DFT results

glassy InGaZnO<sub>4</sub>, O atom (bonded to 3 Ga; 3.67 Å from the defect) at an O vacancy holding one H (charge -1; as H on metal; the missing O was bonded to 1 In, 2 Ga and 1 Zn; nearest metals Ga at 1.8 Å, Ga at 2.1 Å, In at 2.3 Å, Zn at 2.4 Å and In at 3.7 Å) / LAK on r²SCAN geometries (remark: such values missed their lab check; a learned potential made the glass; metals trap two of the electrons, and in HSE06 such forms are almost never as stable as charge +1) / nuclear quadrupole coupling constant C_Q of ¹⁷O: 4.62 MHz